First-principles data

monoclinic gallium oxide, Ag(Ga), charge 0, spin 1, on the Ga site with 6 O at a mean 2.00 Å, about Cs symmetry, nucleus: O with 2 Ga at 1.83 to 1.93 Å and 1 Ag at 2.11 Å, 2.11 Å from the atom with the most spin, mean of 2 alike; HSE06 hybrid DFT; site-projected net spin of p character (PAW sphere) 0.200 electrons
MgO (Fm-3m), Sc on Mg's site next to a vacancy of O, charge 0, spin 1/2, about C2v symmetry, nucleus: O with 5 Mg at 2.03 to 2.14 Å and 1 Sc at 2.21 Å, 2.21 Å from the atom with the most spin, mean of 2 alike; HSE06 hybrid DFT; site-projected net spin of p character (PAW sphere) 0.018 electrons
monoclinic zirconia (P2₁/c, no. 14), Fe(Zr), charge -2, spin 2, about C1 symmetry, nucleus: O with 3 Zr at 2.09 to 2.21 Å and 1 Fe at 2.29 Å, 2.29 Å from the atom with the most spin; HSE06 hybrid DFT; site-projected net spin of p character (PAW sphere) 0.019 electrons
theta-alumina, nearest-neighbor Mg(Al)–Hf(Al) pair, charge +1, spin 1/2, on the Al site with 6 O at a mean 1.93 Å and the Al site with 6 O at a mean 1.93 Å, about C1 symmetry, nucleus: O with 2 Al at 1.83 to 1.96 Å and 1 Mg at 2.08 Å, with the most spin; HSE06 hybrid DFT (remark: HSE06, which gave the structure, may spread the hole too far); site-projected net spin of p character (PAW sphere) 0.634 electrons
2H-aluminum nitride, nearest-neighbor Ti(Al)–C(N) pair, charge +1, spin 1/2, about C3v symmetry, nucleus: N with 4 Al at 1.89 to 1.90 Å, 3.0 Å from the atom with the most spin, mean of 3 alike; HSE06 hybrid DFT; site-projected net spin of p character (PAW sphere) 0.037 electrons
monoclinic HfO2 (P21/c), Sn on Hf's site next to Zr on Hf's site, charge -1, spin 1/2, about C1 symmetry, nucleus: O with 3 Hf at 2.11 to 2.20 Å and 1 Sn at 2.36 Å, 2.36 Å from the atom with the most spin; HSE06 hybrid DFT (remark: this charge is never the stable one); site-projected net spin of p character (PAW sphere) 0.035 electrons
ordered Hf₀.₅Zr₀.₅O₂ (Pc, no. 7), nearest-neighbor Ta(Hf)–Sr(Hf) pair, polar orthorhombic phase, Hf and Zr in alternate (001) planes, charge 0, spin 1/2, about C1 symmetry, nucleus: O with 1 Hf at 2.08 Å, 1 O at 2.08 Å, 1 Zr at 2.10 Å and 1 Sr at 2.33 Å, with the most spin; HSE06 hybrid DFT (remark: this charge is never the stable one); site-projected net spin of p character (PAW sphere) 0.511 electrons
BN (F-43m), Mg on B's site, charge +1, spin 1, about C3v symmetry, nucleus: N with 4 B at 1.55 to 1.57 Å, 2.37 Å from the atom with the most spin, mean of 3 alike; HSE06 hybrid DFT (remark: probably depends on the cell's size); site-projected net spin of p character (PAW sphere) 0.039 electrons